Simulation summary

Calculations on neutral interstitial cesium (Cs_i) in Au1 Cs2 O4 Pd1 (Amm2, no. 38) (supercell size: 32 atoms) with hybrid DFT (HSE06) yield an electronic DOS in a window of about ±0.4 eV centered on the Fermi energy of 0.330 states/eV per atom.
With DFT (PBEsol), we obtain for a (101) film of CoIn2 (about 8 Å thick, with Ni for the outermost Co) (remark: doubtful) an electronic DOS in a window of about ±0.2 eV centered on the Fermi energy of 0.727 states/eV per atom.
Calculations on HfZrBi (I4mm) with hybrid DFT (HSE06) yield an electronic DOS in a window of about ±0.4 eV centered on the Fermi energy of 0.595 states/eV per atom.
Calculations on As1 Ir4 S4 Sb3 (R3, no. 146) with hybrid DFT (HSE06) yield an average volume per atom of 17.8 A^3/atom.